1. europium hydride chloride [#129], at 600 K: r²SCAN cubic forces at classical thermal displacements percent of harmonic 29, four phonon percent of heat carrying phonons scattering 13, tunnelling percent of conductivity 7